compound  system  functional  remark  newly formed H-O bond length in the product [Å]  newly formed Ru-H bond length in the product [Å]
amorphous SiO2 with 4.1 OH per nm², carrying the product of O-H* + RuCp2 → O-Ru(C5H5)* + CpH  reaction Ru(C5H5)* + H2 → RuH(C5H5)* + H* (with that H on an atom that held the fragment), 1.45 nm² supercell  r²SCAN+rVV10  one patch of a glass that a learned potential made; the precursor's own reaction is doubtful; the slab has a lower form  1.04  1.69